| compound | space group | functional | result |
|---|---|---|---|
| Sc2InAl | P4/mmm | DFT (r2SCAN) | occupation n_3d per Sc atom 1.9; band center ε_3d − EF of occupied Sc states -1.55 eV; occupation n_5s per In atom 1.1; band center ε_5s − EF of occupied In states -5.98 eV; occupation n_5p per In atom 2.4; band center ε_5p − EF of occupied In states -2.67 eV |
| CH6CaCl3N3 | Pnma | r2SCAN+rVV10 | occupation n_2p per C atom 1.8; centre of gravity of the occupied C 2p states with respect to the top of the valence band -5.82 eV; occupation n_2p per N atom 4.2; centre of gravity of the occupied N 2p states with respect to the top of the valence band -4.60 eV; occupation n_1s per H atom 0.5; centre of gravity of the occupied H 1s states with respect to the top of the valence band -6.87 eV |
| SnCaN₂ | R3̄m, rhombohedral | DFT (r2SCAN) | electron density-of-states effective mass 0.20 mₑ; effective density of states for electrons at T = 300 K 2.3e+18 cm⁻³; splitting between the lowest and second-lowest conduction bands 2.24 eV; effective mass of holes 0.79 mₑ; DOS effective mass m*_DOS (holes) 2.9 mₑ; hole effective density of states (Nv) at 300 K 1.2e+20 cm⁻³ |
| Zn₆Mg₃Sr₂ | Cmmm, orthorhombic | DFT (r2SCAN) | avg. Bader charge (Sr) 1.41 e; avg. Bader charge (Mg) 1.22 e; avg. Bader charge (Zn) -1.08 e |
| Mg2MnVN4 | Pmn21 | DFT (r2SCAN) | unsigned quadrupole coupling constant (QCC) of Mn 38.8 MHz; highest-frequency Mn NQR line 10.9 MHz; principal EFG component Vzz at the V site 2.59 ×10²¹ V/m²; electric field gradient asymmetry η at the vanadium nucleus 0.73; unsigned quadrupole coupling constant (QCC) of V 3.26 MHz; highest-frequency V NQR line 0.658 MHz |
| SnInRu | P4/nmm, tetragonal | DFT (r2SCAN) | occupation n_5s per Sn atom 1.2; band center ε_5s − EF of occupied Sn states -7.92 eV; occupation n_5p per Sn atom 2.5; band center ε_5p − EF of occupied Sn states -3.51 eV |
| Na₂SiS₃ | P2₁/c, monoclinic | DFT (r2SCAN) | electron density-of-states effective mass 2.1 mₑ; effective density of states for electrons at T = 300 K 7.5e+19 cm⁻³; splitting between the lowest and second-lowest conduction bands 0.00 eV; effective mass of holes 2.9 mₑ; DOS effective mass m*_DOS (holes) 5.8 mₑ; hole effective density of states (Nv) at 300 K 3.5e+20 cm⁻³ |
| Li2La2Ge3 | Cmcm | DFT (r2SCAN) | C_abs/V of a small sphere in water (400–700 nm) 11 μm²/μm³; C_abs/V of a small sphere in water (700–1350 nm) 5.1 μm²/μm³ |